Computed values

orthorhombic CaInI3 in #63 / r2SCAN+rVV10 / net spin moment: 0.0 μ_B/atom
tetragonal FrIF in #139 / r2SCAN+rVV10 / crystallographic density D_x: 5.86 g/cc / energy relative to the most stable decomposition products: 4 meV per atom
rhombohedral Fe3Co5C in #160 / r2SCAN / crystallographic density D_x: 8.20 g/cc / E_coh per atom: 4.89 eV atom⁻¹ / N(E_F): 0.701 per eV per atom
tetragonal KBaRuO4 in #107 / r2SCAN / average volume per atom: 15 Å3/atom